formula  functional  remark  result
C2/m CoGe(001) on P-3m1 SnSe2(0001)  r²SCAN+rVV10  this method failed a lab check: work of separation  work of separation 1.77 J/m^2
YAg (110) [Pm-3m]/dimolybdenum carbide (010) [Pbcn]  r²SCAN+rVV10  -  work of separation 3.71 J/m^2; shortest interfacial contact distance 2.31 Å; ΔΦ (YAg relative to Mo2C) -0.99 eV